Simulation summary

r²SCAN run on orthorhombic Y2RuGe (yttrium ruthenium germanide) (space group Amm2) finished: plasma frequency = 2.94 eV, v_F,rms = 3.98 ×10⁵ m/s, figure of merit ρ_0λ = 23.9 ×10⁻¹⁶ Ω m², smallest principal plasma frequency = 2.13 eV, largest principal value of ω_p = 3.34 eV, resistivity scaling figure of merit ρλ for the best axis = 19.0 ×10⁻¹⁶ Ω m²
r2SCAN+U run on monoclinic Bi2FeTiO6 (bismuth iron titanium oxide) (space group C2/c) finished: largest sphere-integrated spin magnetisation = 3.45 μ_B
r2SCAN+rVV10 run on Hg2SnI2 (space group Cmmm) finished: partial DOS of Hg 5d states at E_F per eV and Hg atom = 0.002, partial DOS of Sn 5s states at E_F per eV and Sn atom = 0.032, partial DOS of Sn 5p states at E_F per eV and Sn atom = 0.12, partial DOS of I 5p states at E_F per eV and I atom = 0.027
r²SCAN run on Sc4PtCu2Zn (space group R-3m) finished: partial DOS of Sc 3d states at E_F per eV and Sc atom = 0.67, partial DOS of Pt 5d states at E_F per eV and Pt atom = 0.11, partial DOS of Cu 3d states at E_F per eV and Cu atom = 0.097, partial DOS of Zn 3d states at E_F per eV and Zn atom = 0.014